{"formula": "CaNi5N4", "sg": "P-1, no. 2", "xc": "r2SCAN meta-GGA", "formation energy from the elements [eV/atom]": -0.1}
{"formula": "Ba2SnMo2N4", "sg": "I4/mmm, no. 139", "xc": "r2SCAN meta-GGA", "formation energy from the elements [eV/atom]": -0.6}
{"formula": "Mn3SnN", "sg": "Cmcm", "xc": "r2SCAN meta-GGA", "formation energy from the elements [eV/atom]": -0.3}
{"formula": "VPd2Cu", "sg": "I4/mmm, no. 139", "xc": "r2SCAN meta-GGA", "formation energy from the elements [eV/atom]": -0.2}